Calculated properties

crystal	symmetry	system	method	remark	result
amorphous SiO$_{2}$ with a methylated surface, used as a model of SiOCH, having 2.8 Si-CH$_{3}$ and 1.4 OH per square nanometer	-	reaction O-H* + SiH3(NSi2H6) → O-SiH3* + disilazane, in-plane cell area 1.45 nm², pressure of the gas 10 Pa	transition-state theory on optB88-vdW//r²SCAN+rVV10	r2SCAN+rVV10 missed its lab check on sticking probabilities; one patch of a glass that a learned potential made; the slab may have a lower form	log10 of the net rate per site in s⁻¹ at 150 °C, for this reaction in the absence of competing ones -4.0; log10 of the net rate per site in s⁻¹ at 250 °C, for this reaction in the absence of competing ones -3.5; log10 of the net rate per site in s⁻¹ at 350 °C, for this reaction in the absence of competing ones -3.2; log10 of the net rate per site in s⁻¹ at 450 °C, for this reaction in the absence of competing ones -2.9
α-AlF$_{3}$(01-12), 5c site	-	reaction Al* + 3 F* + NH3(g) → Al vacancy + AlF3(NH3)(g) at a top Al atom (originally bonded to 5 F), 1.92 nm² slab cell	HSE06-D3(BJ)//r²SCAN+rVV10	not checked against measurements	overall energy of reaction per atom etched 3.41 eV
Ga$_{2}$O$_{3}$ with an amorphous structure	-	O atom (neighbours Ga at 1.94 Å (which has 5 O), Ga at 2.01 Å (5 O), Ga at 2.04 Å (6 O), Ga at 2.04 Å (5 O)), sample 4, generated by quenching, no defect introduced, smeared by 1 eV, energy axis anchored to the peak position measured for ZnO	r²SCAN with a full core hole	not checked against measurements; a learned potential made the glass	oxygen K-edge photoabsorption cross section at peak 1 of 2 1.24 Mb; absolute height of the 2nd of 2 peaks in the oxygen K-edge absorption spectrum 1.27 Mb
gaseous CuI	-	partial pressure 10 Pa in 100 Pa of N$_{2}$	ωB97M(2)//PBE0-D3(BJ)	not checked against measurements	log10 of the monomeric fraction of all formula units in equilibrium at 100 °C -18.9; log10 of the monomeric fraction of all formula units in equilibrium at 200 °C -13.2; log10 of the monomeric fraction of all formula units in equilibrium at 300 °C -9.5; log10 of the monomeric fraction of all formula units in equilibrium at 400 °C -6.9
Mo(ads) on tetragonal MoSi$_{2}$(112) with Si termination and 12.1 F(ads) per nm² already present	-	slab cell with a surface area of 1.24 nm²	optB88-vdW//rev-vdW-DF2	the same calculation in rev-vdW-DF2 missed its lab check on clean surfaces; the surface itself rearranges; an adsorbed atom has sunk below the surface; may include a further rebuilding of the surface	formation energy, Mo(s) reference 1.07 eV; ΔE$_{ads}$ relative to the clean surface (positive = weaker adsorption) 0.36 eV
polar orthorhombic (Pca21) HfO2 with N on 1.56% of the anion sites and F on 1.56% of the anion sites	-	no external stress, supercell composition Hf$_{32}$O$_{62}$NF	r²SCAN+rVV10	-	density 10.534 g/cm^3; effective polar phonon frequency 313 1/cm
the gas-phase dissociative ionization e⁻ + InFI2 → InI2⁺ + F + 2 e⁻	-	-	CCSD(T)//ωB97X-D3(BJ)	not checked against measurements	thermodynamic threshold (T = 0 K) 11.87 eV
amorphous HfO2 with 6.7 OH per nm²	-	bis(ethylcyclopentadienyl)ruthenium adsorbed on a full inhibitor layer of ethanol (bound by EtOH + OH* → C2H5O* + H2O; 5.9 per nm²), 1.19 nm² cell	ωB97M-V//r²SCAN+rVV10	not checked against measurements; one patch of a glass that a learned potential made	molecular E$_{ads}$, negative for exothermic adsorption -0.92 eV
TiSi2	Cmcm	randomly placed Si atoms on Ti sites, 3.0 per 100 lattice sites, or 9% of the Ti sites, atoms at rest, averaged over directions	r²SCAN + Kubo-Greenwood on PBEsol geometries	not checked against measurements; many defects may have changed form on relaxing	ρ$_{res}$ 89.2 μΩ cm; concentration-normalised residual resistivity of the defects 29 μΩ cm per % of sites
ZnInGaO$_{4}$ (indium gallium zinc oxide)	R3m	W$_\text{In}$, ordered host, defect charge +3, carrier scattering of phonons omitted, direction-averaged	r²SCAN + T-matrix and Boltzmann transport	this method missed its lab check on dopants that give free carriers; the defect's scattering is probably a little low; the change in the bonds probably reaches beyond the atoms calculated; the real, disordered material conducts heat much less well	lattice thermal conductivity at room temperature for a defect concentration of 1 × 10¹⁷ cm⁻³ 24.7 W/(m·K); phononic thermal conductivity at room temperature with 1 × 10¹⁸ defects per cubic centimeter 24.5 W/(m·K); lattice thermal conductivity at room temperature for a defect concentration of 1 × 10¹⁹ cm⁻³ 22.7 W/(m·K); κ$_{ph}$ (T = 300 K, N$_{def}$ = 1 × 10²⁰ cm⁻³) 16.3 W/(m·K); κ$_{L}$ at room temperature with 1 × 10²¹ defects/cm³ 7.78 W/(m·K)
Pt$_{5}$SiTl	P4/mmm	r2SCAN-relaxed structure	r2SCAN	-	average carrier speed at the Fermi level 6.13 ×10⁵ m/s
clean Ru(0001)	-	surface Ru atom (bonded to 9 Ru, and to Se of the adsorbate; level with the adsorbate-free surface's top heavy atom) beside reacted H2Se (split into Se (on Ru) and 2 × H (on Ru)), surface coverage 0.99 nm⁻²	r²SCAN ΔSCF on r²SCAN+rVV10 geometries	its lab check passed, but had no case like this; other products may be lower	ruthenium 3d5/2 electron binding energy below the Fermi level after calibration against a single experimental peak 279.72 eV; E$_{B}$(Ru 3d5/2) − E$_{B}$(substrate Ru 3d5/2) -0.28 eV; ΔBE_initial(Ru 3d5/2) vs. substrate peak -0.23 eV; ΔBE_final(Ru 3d5/2) vs. substrate peak -0.05 eV
H-terminated Si(100)-(2×1) (one H per dimer atom)	-	etch step (*Si)2(*SiH)SiF + HF(g) → (*Si)2SiF2 + *SiH2 (HF breaking the Si-Si dimer bond; doped with P; P in place of a subsurface Si, two bonds from the site), A$_{cell}$ = 1.18 nm²	rev-vdW-DF2//r²SCAN+rVV10	r2SCAN+rVV10 missed its lab check on barriers; a state is metallic, and so sensitive to the k-mesh; for very heavy doping, and the dopant's effect is uncertain by about 0.1 eV	E(TS) − E(adsorbed reactants) 1.41 eV; ΔE‡ measured from the separated reactants 1.06 eV; back-reaction barrier 2.31 eV
MoOCl$_{4}$ on Ta-ended bare θ-TaN(0001)	-	coverage 1.12 per nm², reacted: split into MoCl2 (on Ta), O (on Ta) and 2 × Cl (on Ta), 1 Mo-O and 2 Mo-Cl bonds opened	r²SCAN+rVV10	the surface is metastable, as it has a lower form	non-local dispersion part of the adsorption energy -0.98 eV
gas-phase dissociative ionization e⁻ + Si(O)HMe → Si(O)Me⁺ + H + 2 e⁻	-	-	B2GP-PLYP-D3(BJ)//ωB97X-D3(BJ)	not checked against measurements	thermodynamic threshold (T = 0 K) 11.60 eV
the gas-phase protolysis Si(CH3)3(N(CH3)2) + CH3OH → Si(CH3)3(OCH3) + HN(CH3)2	-	-	ωB97M-V//ωB97X-D3(BJ)	this method missed its lab check on activation energies	singlet TS enthalpy relative to isolated reactants (T = 298 K) 70.7 kJ/mol
amorphous Al$_{2}$O$_{3}$ with 7.2 OH per 100 Å² of surface	-	MoCl5 adsorbed on a full inhibitor layer of pivalic acid (bound by tBuCOOH + OH* → C5H9O2* + H2O; 3.6 per nm²), in-plane cell area 1.11 nm²	r²SCAN+rVV10	not checked against measurements; one patch of a glass that a learned potential made; the slab has a lower form	molecular E$_{ads}$, negative for exothermic adsorption -0.43 eV
decomposition of adsorbed SiBr$_{2}$Cl to adsorbed SiBrCl and adsorbed Br on silicon-terminated TiSi(210) (indexed with b < c < a)	-	-	rev-vdW-DF2	this method missed its lab check	reaction barrier measured from the adsorbed reactant 0.08 eV
gas-phase reaction GaI3 + HF → GaFI2 + HI	-	-	ωB97M(2)//PBE0-D3(BJ)	not checked against measurements; the saddle lies below the separated products; the barrier from the reactants' complex may be much higher	H$_{TS}$ − ΣH(separated reactants) at 298 K, one step 38.1 kJ/mol
amorphous In-Zn-O with In:Zn = 1:1	-	O atom (bonded to 2 In and 2 Zn; 2.82 Å from the defect) at an O vacancy holding one H (charge -1; as H on metal; the missing O was bonded to 1 In and 3 Zn; nearest metals Zn at 1.8 Å, Zn at 2.1 Å, In at 2.2 Å, Zn at 2.4 Å and Zn at 3.3 Å)	HSE06 on r²SCAN geometries	such values missed their lab check; a learned potential made the glass; it may ionize in a larger cell; metals trap two of the electrons, and in HSE06 such forms are almost never as stable as charge +1	C_Q (e²qQ/h) of ¹⁷O -2.76 MHz
polar orthorhombic (Pca21) Hf$_{0.5}$Zr$_{0.5}$O$_{2}$ with Yb on 6.25% of the cation sites and compensating vacancies on 1.56% of the O sites	-	0 GPa, one Hf$_{15}$Zr$_{15}$Yb$_{2}$O$_{63}$ quasirandom supercell, spatially uniform +P to −P switching, tetragonal pathway	HSE06 on r²SCAN+rVV10 geometries	not checked against measurements	ferroelectric switching barrier 44.0 meV per formula unit
Cu2O(100) with 5.6 bridging OH per nm² (a model of copper's native oxide)	-	reaction [C2H5O]* + HfCl4 → Cl* + [C2H5O]HfCl3 at a full inhibitor layer of ethanol (bound by EtOH + OH* → C2H5O* + H2O; 5.6 per nm²), 1.43 nm² cell	optB88-vdW//r²SCAN+rVV10	not checked against measurements; other bonds change too	reaction energy with the products still adsorbed, referenced to the separated reactants -1.19 eV
clean Mo(110)	-	reaction Mo(NMe2)4 → C8H23MoN4* + H* (by C-H scission; Mo(NMe2)4 = tetrakis(dimethylamido)molybdenum) at a full inhibitor layer of acetic acid (bound by AcOH → C2H3O* + O* + ½ H2; 3.9 per nm²), in-plane cell area 1.54 nm²	optB88-vdW//r²SCAN+rVV10	not checked against measurements; an unconfirmed saddle	transition-state energy referenced to the reactants at infinite separation -0.11 eV; change in transition-state energy on inhibition, inhibited minus uninhibited, most favourable site on each surface 3.31 eV
CH$_{4}$ adsorbate on Ir(111)	-	-	r²SCAN+rVV10//rev-vdW-DF2	the same calculation in rev-vdW-DF2 missed its lab check on binding energies	harmonic-oscillator adsorption free energy at 10 Pa, 200 °C 0.62 eV; harmonic-oscillator adsorption free energy at 10 Pa, 300 °C 0.77 eV; harmonic-oscillator adsorption free energy at 10 Pa, 400 °C 0.92 eV